{"formula": "Si–Si bond cleavage by water in the Si cluster model Si(SiH3)(OH)2-SiH3 in the aqueous phase", "case": "pure water, 2 explicit water molecules added, direct reaction, no adduct formed", "xc": "DLPNO-CCSD(T)/CBS//B3LYP-D4 plus ωB97M-V/SMD solvation", "remark": "this method missed its lab check; a lower path may exist", "Gibbs energy barrier at 25 °C (largest rise from the reactants or any minimum reached first) [kJ/mol]": 112.0, "log10 of the Eyring rate per bond in s⁻¹ (25 °C, in pure water)": -6.8}
{"formula": "amorphous Ga-Zn-O with Ga:Zn = 5:1", "case": "O atom (bonded to 2 Ga and 1 Zn; 3.28 Å from the defect) at an O vacancy (charge 0; the missing O was bonded to 3 Ga; nearest metals Ga at 1.4 Å, Ga at 1.6 Å, Ga at 2.6 Å, Ga at 3.3 Å and Ga at 3.3 Å)", "xc": "r2SCAN meta-GGA", "remark": "not checked against measurements; a learned potential made the glass; includes a lasting rearrangement of the glass; with the core hole its sign may differ", "initial-state O 1s binding-energy shift (relative to its element's mean in the defect-free film) [eV]": 0.30, "initial-state O 1s binding-energy shift (relative to the same atom without the defect) [eV]": -0.28}
{"formula": "hydroxylated m-HfO2(001) at a bridging OH coverage of 7.6 nm⁻²", "case": "C atom (in C6H18HfN3; bonded to 3 H and N; one of 6 alike) of the adsorbed product of the step O-H* + Hf(NMe2)4 → O-Hf(NMe2)3* + HNMe2, θ = 0.95 nm⁻²", "xc": "HSE06 ΔSCF on r2SCAN+rVV10 geometries", "remark": "not checked against measurements; the product may have lower forms", "core-level C 1s binding-energy shift (relative to C bonded to 3 H and N in gaseous Hf(NMe2)4, a mean over 8 such atoms) [eV]": -0.46}
{"formula": "cyclo[C(CH3)N(CH3)SiHN(CH3)]* → cyclo[C(CH3)N(CH3)SiN(CH3)]* + H* on the Ni/Si-terminated NiSi(010) surface (axes b < a < c)", "xc": "r2SCAN+rVV10//rev-vdW-DF2", "remark": "the same calculation in rev-vdW-DF2 missed its lab check", "activation barrier from the adsorbed reactant [eV]": 0.91}
{"formula": "Y", "sg": "No. 194", "case": "(10-11) surface, 16.7 Å thick slab, relaxed (1×1) surface, cleaved between atomic layers 2.32 Å apart", "measured": "Y (hcp, P63/mmc): work function = 3.1 eV (polycrystal)", "xc": "r2SCAN meta-GGA", "remark": "a lower, probably false magnetic state was set aside", "work function [eV]": 3.2}
{"formula": "sapphire (Al2O3)", "case": "complex of germanium substituting for aluminum and zirconium substituting for aluminum, charge 0, atom: Ge with 3 O at 1.87 Å, part of the defect", "xc": "PBEsol ΔSCF on r2SCAN geometries", "remark": "such values missed their lab check", "core-level Ge 2p binding-energy shift (relative to Ge on Al's site at charge +1) [eV]": -2.10}
{"formula": "nitrogen vacancy with an added fluorine atom near the interface of Al2SiO5 deposited on GaN(0001)", "case": "distance from interface 2 0.8 Å, within GaN, (000-1) N-face in contact with Al2SiO5", "xc": "HSE06 hybrid DFT", "remark": "one site in one model; includes a wider rearrangement of the stack; its depth differs with its charge; not checked against measurements", "binding energy (positive if bound) relative to a free F atom (charge 0 before and after) [eV]": 5.57, "binding energy (positive if bound) relative to a free F atom (Fermi level at the CBM of GaN) [eV]": 5.30}
{"formula": "reaction AlH(CH3)2* → Al(CH3)2* + H* on Al-terminated θ-CuAl2(001) precovered with 2.2 hfac per nm²", "case": "1.83 nm² cell, hfac: hexafluoroacetylacetonate", "xc": "harmonic transition-state theory on rev-vdW-DF2", "remark": "this method missed its lab check on clean surfaces' barriers; the layer rearranges into a lower form than its reference; the layer has a lower arrangement that the search missed; counts from the reactant's rearranged layer; the search may have missed a lower arrangement of the layer", "log10 of the forward rate constant in s⁻¹ (200 °C)": 7.9, "log10 of the forward rate constant in s⁻¹ (300 °C)": 8.9, "log10 of the forward rate constant in s⁻¹ (400 °C)": 9.6, "log10 of the backward rate constant in s⁻¹ (300 °C, per site at unit coverages)": 10.8}
{"formula": "BN", "sg": "F-43m", "case": "Mn on B's site, charge +1, spin 1/2, about D2d symmetry, nucleus: B with 4 N at 1.55 to 1.57 Å, 4.44 Å from the atom with the most spin, mean of 4 alike", "xc": "HSE06 hybrid DFT", "remark": "in a test radical the isotropic part was over 25% off the all-electron value", "principal ¹¹B hyperfine value (smallest in size) [MHz]": 0.02, "principal ¹¹B hyperfine value (middle in size) [MHz]": 0.12, "principal ¹¹B hyperfine value (largest in size) [MHz]": 0.91, "core-polarization part of the isotropic ¹¹B hyperfine coupling [MHz]": -0.01}
{"formula": "a-InGaZnO (In:Ga:Zn = 10:1:1)", "case": "O atom (bonded to 4 In at 2.14 to 2.43 Å), non-defective cell, melt-quench realization 5", "xc": "HSE06 on r2SCAN geometries", "remark": "such values missed their lab check; a learned potential made the glass", "quadrupole coupling C_Q of ¹⁷O [MHz]": -2.22}
{"formula": "monoclinic ZrO2", "sg": "No. 14", "case": "complex of nitrogen substituting for oxygen and yttrium substituting for zirconium, charge +3, spin 1/2, on the O site with 3 Zr at a mean 2.09 Å, about C1 symmetry, nucleus: Y with 6 O at 2.16 to 2.35 Å, part of the defect, 3.63 Å from the atom with the most spin", "xc": "PBEsol on HSE06 geometries", "remark": "the isotropic part lacks core polarization", "isotropic ⁸⁹Y hyperfine coupling a [MHz]": -0.49, "axial ⁸⁹Y hyperfine coupling b (A∥ = a + 2b) [MHz]": -0.14}
{"formula": "bare Al(111)", "case": "ordered monolayer of the alkyne C14H26 (R-C≡CH → RCC* + ½ H2, R = dodecyl), 4.15 molecules per nm², 2 per cell", "xc": "optB88-vdW on rev-vdW-DF2 geometries", "remark": "this kind of calculation missed its lab check; such changes were mostly too negative; noisy by about 0.05 eV; a thicker slab binds a little more weakly", "change in work function on coating [eV]": -1.34}
{"formula": "zircon-type ZrSiO4", "case": "phosphorus substituting for silicon, M_tot = 1 μ_B at q = -2, M_tot = 0 μ_B at q = -3, metastable state at q = -3", "xc": "HISS", "remark": "one charge is never the lowest (negative U); a lower electronic state was found; such values missed their lab check", "vertical photoionization energy (electron release from charge -3) [eV]": 1.83, "vertical emission energy if radiative (hole capture at charge -3) [eV]": 5.59}
{"formula": "reaction Ru(Me-amd)2(CO)2* → Ru(CH3NC(CH3)NCH2)(Me-amd)(CO)2* + H* on Ru(0001) precovered with 13.2 Al per nm²", "case": "1.59 nm² cell, Me-amd: N,N'-dimethylacetamidinate", "xc": "r2SCAN+rVV10//rev-vdW-DF2", "remark": "the same calculation in rev-vdW-DF2 missed its lab check on clean surfaces' barriers; the barrier may be too high, as the path starts above the reactants' lowest state; the surface itself rearranges; the layer rearranges into a higher form than its reference, and a lower one may exist; the search may have missed a lower arrangement of the layer; the clean surface was searched harder than the layer; it binds differently on the clean surface", "energy of the transition state less that on the clean surface, both relative to the gas [eV]": 4.65}
{"formula": "alpha-quartz GeO2", "case": "migration of the chlorine interstitial, path: the lowest for long-range travel along one line, charge -1", "xc": "r2SCAN meta-GGA", "remark": "a rival form or path lies close; not checked against measurements", "migration volume (positive if pressure raises the barrier) [Å³]": 1.4, "slope of the migration barrier with tensile biaxial strain in the (001) plane [meV/%]": -4, "slope of the migration barrier with tensile strain under uniaxial stress along [100] (minimum over orientations) [meV/%]": -35, "slope of the migration barrier with tensile strain under uniaxial stress along [100] (maximum over orientations) [meV/%]": 24}
{"formula": "H interstitial (H_i) near the interface, o-HfO2(100) on a-SiO2", "case": "site in a-SiO2 at 0.7 Å from interface no. 1, bound to 1 O in the +1 state and to 1 Si in the -1 state", "xc": "TASK", "remark": "one site in one model; the same calculation in HSE06 missed its lab check", "transition level above valence band of orthorhombic HfO2 (+1/-1) [eV]": 3.45}
{"formula": "rhombohedral Bi2Te3", "sg": "R-3m", "case": "Ge on Bi's site", "xc": "HSE06 hybrid DFT", "remark": "a charge may not be stable; a further charge may be stable; this method missed its lab check", "highest stable charge [e]": 1, "lowest stable charge [e]": -1}
{"formula": "wurtzite GaN", "sg": "No. 186", "case": "palladium substituting for gallium, charge q = 0, 2S = 3", "xc": "HSE06 hybrid DFT", "on-site force constant of Pd (softest direction) [eV/Å²]": 11.9, "on-site force constant of Pd (intermediate direction) [eV/Å²]": 11.9, "on-site force constant of Pd (stiffest direction) [eV/Å²]": 12.0}
{"formula": "amorphous In-Ga oxide (In:Ga = 1:1)", "case": "O atom (bonded to 1 In and 2 Ga at 1.81 to 2.10 Å), defect-free, quenched sample 6", "xc": "r2SCAN meta-GGA", "remark": "such values missed their lab check; a learned potential made the glass", "quadrupole coupling C_Q of ¹⁷O [MHz]": 5.15, "field-gradient asymmetry η": 0.32}
{"formula": "HfO2 + 3.12 at.% Y + 3.12 at.% P (cation basis), orthorhombic Pbca, antipolar", "case": "no applied stress, one SQS realization with cell contents Hf30YPO64", "xc": "r2SCAN+rVV10", "effective coordination number of O": 3.2, "mean bond length of O [Å]": 2.093}
{"formula": "non-crystalline ZrF4", "case": "reaction Zr(NMe2)2* + F* + HNMe2(g) → Zr(NMe2)3* + HF(g) at a top Zr atom (originally bonded to 6 F), A = 1.39 nm² per surface cell", "xc": "HSE06-D3(BJ)//r2SCAN+rVV10", "remark": "not checked against measurements; a state may be metastable; one site of one small amorphous model", "reaction energy of the ligand's uptake [eV]": 1.16}
{"formula": "Ti2CN", "sg": "I41/amd", "case": "interstitial Na, an ordered alloy", "xc": "r2SCAN meta-GGA", "Bader charge of Na [e]": 0.72, "magnetic moment of Na [μB]": 0, "relaxation volume [Å³]": 19.0, "shortest Na-N distance [Å]": 1.95, "shortest Na-Ti distance [Å]": 2.09, "shortest Na-C distance [Å]": 2.16}
{"formula": "Si2N2O", "sg": "Cmc21", "case": "Al on Si's site next to F on O's site, charge -1, spin 1/2, about C1 symmetry, nucleus: Si with 1 O at 1.63 Å and 3 N at 1.71 to 1.73 Å, 3.1 Å from the atom with the most spin", "xc": "HSE06 hybrid DFT", "remark": "this charge is never the stable one; the isotropic part lacks core polarization", "principal ²⁹Si hyperfine value (smallest in size) [MHz]": -31.0, "principal ²⁹Si hyperfine value (middle in size) [MHz]": -31.3, "principal ²⁹Si hyperfine value (largest in size) [MHz]": -39.0}
{"formula": "C", "sg": "No. 227", "case": "gold at a substitutional site, total spin moment of 2 μB in the -1 charge state and 1 μB in the -2 charge state", "xc": "DD-r2SCAN", "remark": "such values missed their lab check", "relaxation energy (charge -1, from the geometry of charge -2) [eV]": 0.16, "Huang Rhys factor (charge -1, from the geometry of charge -2)": 5.5, "effective phonon energy (charge -1, along the -1/-2 configuration coordinate) [meV]": 29, "relaxation energy (charge -2, from the geometry of charge -1) [eV]": 0.15, "Huang Rhys factor (charge -2, from the geometry of charge -1)": 5.0, "effective phonon energy (charge -2, along the -1/-2 configuration coordinate) [meV]": 30}
{"formula": "amorphous Ga-Zn-O with Ga:Zn = 2:1", "case": "O atom (bonded to 2 Ga and 1 Zn; 2.98 Å from the defect) at an O vacancy (charge +2; the missing O was bonded to 2 Ga and 1 Zn; nearest metals Zn at 1.9 Å, Ga at 1.9 Å, Ga at 3.0 Å, Zn at 3.3 Å and Ga at 3.5 Å)", "xc": "LAK on r2SCAN geometries", "remark": "such values missed their lab check; a learned potential made the glass", "quadrupole coupling C_Q of ¹⁷O [MHz]": 3.06}
{"formula": "amorphous Ga2O3 (a-Ga2O3)", "case": "Ga atom (bonded to 5 O at 1.86 to 2.04 Å), non-defective cell, melt-quench realization 8", "xc": "r2SCAN meta-GGA", "remark": "such values missed their lab check; a learned potential made the glass; the sign means little, as η is near 1", "quadrupole coupling C_Q of ⁷¹Ga [MHz]": -8.3, "field-gradient asymmetry η": 0.99}
{"formula": "ordered GeSe0.25S0.75", "sg": "No. 2", "case": "phosphorus substituting for sulfur, atomically ordered alloy, substitution at the 2i Wyckoff site, 3 neighbouring Ge atoms, average site–Ge distance 2.44 Å", "xc": "r2SCAN+rVV10", "unpaired electrons (charge 0)": 1, "unpaired electrons (charge -1)": 0.0, "local moment on the P atom (charge 0, in its PAW sphere) [μB]": 0.06}
{"formula": "TaBr(ad) → Ta(ad) + Br(ad) on the Al-terminated Al3Ta(110) slab pre-dosed with 2.9 I per nm²", "case": "lateral cell area: 1.4 nm²", "xc": "RPBE//rev-vdW-DF2", "energy of the transition state less that on the clean surface, both relative to the gas [eV]": -0.92}
{"formula": "Pd2Si", "sg": "No. 189", "case": "Sc solute, chemical-potential range limited by precipitation of the pure elements or by vacancies forming spontaneously, without other compounds as competing phases", "xc": "optB86b-vdW on r2SCAN geometries", "remark": "the same calculation in r2SCAN missed its lab check", "equilibrium activation energy of diffusion by Pd vacancies, from its most stable site (Pd-rich) [eV]": 4.23, "equilibrium activation energy of diffusion by Pd vacancies, from its most stable site (Si-rich) [eV]": 1.76}
{"formula": "abstraction reaction Sn(CH3)4 + NH2 → Sn(CH2)(CH3)3 + NH3 in the gas phase", "xc": "PBE0-D3(BJ)//ωB97X-D3(BJ)", "remark": "the same calculation in ωB97M-V missed its lab check on activation energies", "activation enthalpy at 298 K (from separated reactants, doublet path) [kJ/mol]": 18.4}
{"formula": "the reaction Hf(MeCp)2(NH3)* → Hf(MeCp)2* + NH3* on Hf/N-terminated HfN(100)", "xc": "r2SCAN+rVV10//rev-vdW-DF2", "remark": "this method puts whole depositions too far uphill", "reaction energy (each species adsorbed separately) [eV]": -1.07}
{"formula": "the gas-phase dissociative ionization e⁻ + CoCp(PMe3) → Co(PMe3)⁺ + Cp + 2 e⁻", "xc": "PBE0-D3(BJ)//ωB97X-D3(BJ)", "remark": "not checked against measurements", "thermochemical threshold energy at 0 K [eV]": 9.05}